Computed values

- gas-phase reaction [AlH2(SH)]2 → 2 AlH2(SH): a collision-limit estimate on r²SCAN-D4//PBE0-D3(BJ) (remark: not checked against measurements) upper-bound log10 k(p→∞) at 200 °C, with k in s⁻¹ 1.1, upper-bound log10 k(p→∞) at 300 °C, with k in s⁻¹ 4.2, upper-bound log10 k(p→∞) at 400 °C, with k in s⁻¹ 6.4
- gaseous NiHF, name: fluorohydridonickel: binary-encounter-Bethe (BEB) theory on Hartree-Fock orbitals with an ωB97M-V threshold (remark: not checked against measurements; its ionization threshold is unsure; Hartree-Fock's electronic state may differ from DFT's) Maxwellian electron-impact ionization rate coefficient at T_e = 2 eV 4.2e-17 m³/s, Maxwellian electron-impact ionization rate coefficient at T_e = 3 eV 4.6e-16 m³/s, Maxwellian electron-impact ionization rate coefficient at T_e = 5 eV 3.8e-15 m³/s, Maxwellian electron-impact ionization rate coefficient at T_e = 10 eV 2.3e-14 m³/s
- gas-phase dissociation RuCp(SiH3)(CO) → RuCp(SiH3) + CO: B2GP-PLYP-D3(BJ)//ωB97X-D3(BJ) (remark: not checked against measurements) bond strength (BDE, 0 K) 3.21 eV
- low-density amorphous InGaZnO4 (4.75 g/cm³), In atom (neighbours O at 2.06, 2.07, 2.18, 2.22 and 2.27 Å; nearest metal Ga at 3.07 Å; 5.11 Å from the defect) at an O vacancy (charge +1; the missing O was bonded to 1 In, 2 Ga and 1 Zn; nearest metals Ga at 1.9 Å, Ga at 2.1 Å, In at 2.3 Å, Zn at 2.5 Å and Ga at 2.9 Å): HSE06 on r²SCAN geometries (remark: not checked against measurements; a learned potential made the glass; this method's Ga and In couplings were 30 to 70% too small in two measured radicals; the isotropic part lacks core polarization; this form is never the stable one in HSE06) isotropic hyperfine interaction with the indium-115 nucleus 145 MHz, ¹¹⁵In hyperfine coupling tensor principal component (smallest in magnitude) 142 MHz, principal hyperfine parameter A_ii of ¹¹⁵In (second largest in magnitude) 143 MHz, largest-magnitude principal value of the ¹¹⁵In hyperfine tensor 150 MHz
- tungsten silicide (I4/mmm, no. 139), randomly distributed O interstitials, 12.2 for every 100 atomic sites of the perfect crystal: PBEsol g(E_F), electronic density of states per atom at the Fermi level 0.17 states/(eV atom)
- gas-phase dissociation MgH(OiPr) → Mg(OiPr) + H: ωB97M-V//ωB97X-D3(BJ) (remark: not checked against measurements) bond strength (BDE, 0 K) 3.07 eV
- borophosphosilicate glass (Si28B6P4O75, B:P:Si = 3:2:14), reaction B-O + H2O → B-OH + H-O of one molecule with one B-O bond, at a single typical bond 1.37 Å long, where the attacked boron has 3 B–O bonds and the leaving oxygen has 1 O–B and 1 O–Si bonds 138° apart: transition-state theory on r²SCAN+rVV10 (remark: not checked against measurements; the glass is a bond-switching model; no tunnelling or back reaction) log10 of the pre-exponential factor in s⁻¹ at 25 °C, including the zero-point contribution 13.8, base-10 logarithm of the unimolecular rate constant in s⁻¹ for reaction of the pre-reactive complex at 400 °C 2.6, log10 per-bond rate (s⁻¹, equilibrated with 1 bar of gas, 400 °C) -0.9, log10 of the pre-exponential factor in s⁻¹ at 400 °C, including the zero-point contribution 12.7, base-10 logarithm of the unimolecular rate constant in s⁻¹ for reaction of the pre-reactive complex at 900 °C 6.5, log10 per-bond rate (s⁻¹, equilibrated with 1 bar of gas, 900 °C) 1.6
- gaseous CaI, name: calcium monoiodide: ωB97X-D3(BJ) zero-point energy 0.017 eV, harmonic wave number ν̃_harm 280 cm^-1